First-principles data

compound; symmetry; theory; remark; result
η-Sn₄Au (110); Ccce; r2SCAN; perhaps lowered by a distortion; surface energy γ 0.4 J/m²
RhAuS₂; Pmmm; r2SCAN; -; bulk modulus B 108 GPa
PtPd₂ (011̄2); P3̄m1; r2SCAN+rVV10; -; electron work function 5.2 eV
SbTe5; R-3m; rev-vdW-DF2; -; magnetic moment 0.0 μ_B/atom